Experiment gives BaCa(CO3)2 (P321) a refractive index of 1.672 (paralstonite, at 589 nm, in the basal plane) and a refractive index of 1.527 (paralstonite, at 589 nm, along c). Within r²SCAN, paralstonite BaCa(CO₃)₂ is found to have a refractive indices for light polarised (across c) of 1.689 and a refractive indices for light polarised (along c) of 1.542.
NaMgCl3 [R-3] was studied in r²SCAN, where its highest polar longitudinal frequency equals 363 cm-1.
Holes in Sc₃GaO₆ [No. 36] was studied in r2SCAN with spin–orbit coupling, where its highest power factor over relaxation time (300 K) equals 8.2 ×10¹⁰ W/(m K² s), its highest power factor over relaxation time (600 K) equals 25 ×10¹⁰ W/(m K² s) and its highest power factor over relaxation time (900 K) equals 35 ×10¹⁰ W/(m K² s).
Bi₁₂NbO₂₀ [No. 197] was studied in r²SCAN (remark: without LO-TO splitting), where its highest zone-center phonon frequency equals 789 cm⁻¹.